Simulation summary

We ran PBEsol on Mg2Ru2Ge in P4/mbm (wavelength: 633, thickness: 10) and found that its smallest principal value of ħω_p is 2.87 eV, its ωp,mid/ωp,max (principal values) is 0.76, its reflectance at 633 nm is 59 %, its −ε1/ε2 at 633 nm is 0.00, its L* is 76 and its a* is 7. When Ag5VS4Cl2 in Amm2 is calculated with HSE06, the calculated band gap is 1.22 eV. We ran r²SCAN on 3R-silver aluminium oxide (gap: HSE06, wavelength: 532, thickness: 500) and found that its calculated Kane energy parameter of the lowest vertical band-to-band transition is 4.04 eV. When quartz-type boron arsenate in P3121 is calculated with r²SCAN, the magnetic moment is 0.00 μ_B/atom. We ran HSE06 on Li2AgBiSe3 in Cc and found that its calculated direct gap Eg^dir is 2.20 eV. We ran r²SCAN on CsK2 in P63/mmc and found that its r2SCAN resistivity of a square wire of width 8 nm at 300 K is 31.8 μΩ-cm. When CdNiF6 in P312 (temperature: 300) is calculated with r2SCAN+U, the 4-phonon to total scattering rate ratio for heat-carrying modes (phonon BTE, r2SCAN, 300 K) is 29 % and the Λ at κ_cum/κL = 0.5 (r2SCAN phonon BTE, 300 K) is 10.9 nm. When fcc yttrium(III) hydride is calculated with r²SCAN, the magnetic moment is 0.00 μ_B/atom. When HfZr2O in P63/mmc is calculated with r²SCAN, the enthalpy of formation is -1.38 eV/atom. When Ti2TaB4 in Imm2 is calculated with r²SCAN, the magnetic moment is 0.00 μ_B/atom. We ran r2SCAN, for the best-conducting or the mean polarisation on Sc2Os6C in Fm-3m (wavelength: 633, thickness: 10) and found that its lowest plasmon excitation energy (polarization-averaged or polarized along the best-conducting direction) is 14.17 eV. We ran HSE06 on PbSeO3 in P21/m and found that its calculated direct gap Eg^dir is 4.12 eV and its calculated band gap with SOC is 3.83 eV. Experimentally, PbSeO3 (P21/m) has a band gap of 3.17 eV.